DFT results

Q: What does r2SCAN give for Sc2RhIn (Fm-3m)?
A: The density is 6.60 g/cm³, the energy above competing phases is 134 meV/atom, the cohesive energy is 4.66 eV/atom and the states at Fermi level is 0.55 per eV per atom.

Q: What does Ziman's formula (on r2SCAN's electron-phonon coupling, with PBEsol's spin-orbit correction) give for Ta3NbC (C2/m, monoclinic)?
A: The rise of the phonon-limited resistivity with temperature at 300 K in r2SCAN, with any correction for spin-orbit coupling is 0.368 % per K.

Task: estimate the HSE06 result for Ag3SbSe2S2 (C2).
Answer: formation energy -0.2 eV per atom

Q: What does the Boltzmann equation for a metal (r2SCAN, scaled by Ziman's formula, with PBEsol's spin-orbit correction) give for Ta3VRu2 (Cmmm)?
A: The phonon-limited resistivity at 77 K by Ziman's formula in r2SCAN, with any correction for spin-orbit coupling is 5.00 μΩ cm.